First-principles data

When the gas-phase ion-pair formation e⁻ + Te(NH2)(NHtBu) → Te(NHtBu)⁺ + NH2⁻ + e⁻ is calculated with B2GP-PLYP-D3(BJ)//ωB97X-D3(BJ) (remark: not checked against measurements; a ground state's spin is unsure), the minimum energy thermochemically required for the reaction at 0 K is 8.96 eV.